## CH₃C(CH₃)CH₃(a) → CH₃C(CH₂)CH₃(a) + H(a) on the Ru(10-11) facet
rev-vdW-DF2 results
remark: this method missed its lab check
forward activation barrier from the adsorbed reactant: 0.04 eV

## the reaction CH3CHCH* → CH3CCH* + H* on Al/Ni-terminated NiAl(110)
rev-vdW-DF2 results
remark: this method missed its lab check
forward activation barrier from the adsorbed reactant: 0.67 eV

## HCOOH(a) → COOH(a) + H(a) on the Co(0001) facet
r2SCAN+rVV10//rev-vdW-DF2 results
remark: the same calculation in rev-vdW-DF2 missed its lab check; the barrier may be far too high, as the path may not begin at the reactant's lowest pose
forward activation barrier from the adsorbed reactant: 0.38 eV
E_a,app (from the gas-phase reactant): -0.41 eV

## reaction NO* → N* + O* on Mo/Si-terminated tetragonal MoSi2(110)
rev-vdW-DF2 results
remark: this method missed its lab check
forward activation barrier from the adsorbed reactant: 0.02 eV